Hf-Fe-Ir compound Hf2FeIr in P4/mmm, neutral iron-on-iridium antisite (FeIr), 32-atom cell, μ_i = μ_i(pure element) by r2SCAN+rVV10 → defect formation energy 1.7 eV
Ti3VO8 in Immm, neutral O interstitial, 36-atom cell, from the pure elements by HSE06 (remark: doubtful: it includes the strain energy of another functional's geometry) → defect formation energy 3.1 eV